DFT results

Within r²SCAN+U, NiGeF<sub>6</sub> (P-31c, no. 163) (evaluated at temperature T = 600 K) is found to have a lattice thermal conductivity κ<sub>L</sub> in the a direction of 3.9 W/mK, a b-axis lattice thermal conductivity of 3.9 W/mK and a κ<sub>L</sub>,c of 5.0 W/mK.